Calculated properties

At the r2SCAN+rVV10 shifted to the HSE06 gap level, P2 S6 Th1 (#84) shows a refractive index at 589 nm (across c) of 2.35 and a refractive index at 589 nm (along c) of 2.52.